Computed values

We ran LDA on tetragonal (P42/nmc) Hf0.5Zr0.5O2 with Ti on 12.5% of the cation sites (clamped to the polar phase's (001) plane at +2% biaxial strain, in its own lowest orientation, one quasi-random Hf14Zr14Ti4O64 cell) (remark: not checked against measurements; the tetragonal cell is distorted, and is tetragonal only on average) and found that its shortest axis of the pseudocubic unit cell is 4.960 Å, its intermediate pseudocubic lattice constant is 5.052 Å and its longest pseudocubic lattice parameter is 5.275 Å.